Simulation summary

[PBEsol ΔSCF on r2SCAN geometries] monoclinic HfO2 (P21/c, No. 14), nitrogen–sulfur defect pair (N_{i}–S_{O}), charge -3, on the O site with 3 Hf at 2.04 to 2.14 Å, atom: Hf with 5 O at 2.04 to 2.46 Å, 1 N at 2.06 Å and 1 S at 2.51 Å, 2.1 Å from the defect (remark: such values missed their lab check, which had only other elements; the frozen core may make Hf's shifts 10 to 20% too large): Hf 4f core-level binding energy shift from the defect-free crystal = -1.17 eV
[ωB97M-V//ωB97X-D3(BJ)] gas-phase dissociation PCl2(NHtBu)⁻ (in loosely held pieces) → PCl2 + NHtBu⁻ (remark: not checked against measurements): ΔE of dissociation at 0 K = 3.65 eV